{"compound": "GaAg2BTeSe3", "space_group": "P1", "method": "GGA-PBEsol", "avg. NN distance (Te) [Å]": 2.283}
{"compound": "InSiTe2S", "space_group": "C2", "method": "r²SCAN+D3(BJ)", "avg. NN distance (Te) [Å]": 2.512, "avg. NN distance (S) [Å]": 2.126}
{"compound": "PdTe3Se2", "space_group": "P2/m", "method": "r²SCAN", "avg. NN distance (Te) [Å]": 2.762, "avg. NN distance (Se) [Å]": 2.561}
{"compound": "GaLaTeSe", "space_group": "Pmc21", "method": "HSE", "avg. NN distance (Te) [Å]": 2.894}